DFT results

trigonal ordered TaW0.5Mo0.5C2 [#156], neutral Ta antisite on the W site, 32 atoms/cell / HSE12s / electronic density of states near the Fermi level (within about 0.4 eV): 0.437 states/eV per atom